{"compound": "pristine Ru(0001)", "system": "reaction benzotriazole → C6H5N3* (with its ring open), in-plane cell area 1.01 nm²", "method": "rev-vdW-DF2//r2SCAN+rVV10", "remark": "not checked against measurements", "reaction energy (from the separated reactants to the adsorbed products, with the surface annealed) [eV]": -4.07}
{"compound": "cyclo[CCH(O)CH2CH2CCHCHCH]* + * → cyclo[C(O)CCHCHCHCCH2CH2]* + H* over Rh(211)", "method": "rev-vdW-DF2", "remark": "not checked against measurements", "reaction energy (each species adsorbed separately) [eV]": -0.23}
{"compound": "the reaction CH2C(O)CHC(CH)O* + O* → CH2C(O)CHC(C)O* + OH* on Mo(111)", "method": "rev-vdW-DF2", "remark": "not checked against measurements", "reaction energy (each species adsorbed separately) [eV]": -0.17}
{"compound": "pristine W(110)", "system": "reaction PhSH → S* + C6H5* + H* (in which further bonds part too; PhSH = benzenethiol), in-plane cell area 1.13 nm²", "method": "rev-vdW-DF2//r2SCAN+rVV10", "remark": "not checked against measurements; other bonds change too", "reaction energy (from the separated reactants to the adsorbed products) [eV]": -6.10}
{"compound": "OH-terminated amorphous SiO2 (4.1 OH nm⁻²)", "system": "reaction [C4H9O3P]H* + Hf(OtBu)4 → [C4H9O3P]Hf(OtBu)3* + tBuOH (Hf(OtBu)4 = tetrakis(tert-butoxo)hafnium) at a full inhibitor layer of butylphosphonic acid (bound by BuPO3H2 + OH* → PC4H10O3* + H2O; 3.4 per nm²), less one molecule per cell,, in-plane cell area 1.45 nm²", "method": "optB88-vdW//r2SCAN+rVV10", "remark": "not checked against measurements; a chelated product may be lower; one patch of a glass that a learned potential made; the slab has a lower form", "reaction energy (from the separated reactants to the adsorbed products) [eV]": -2.50, "reaction energy (from the separated reactants to the separated products) [eV]": -1.57}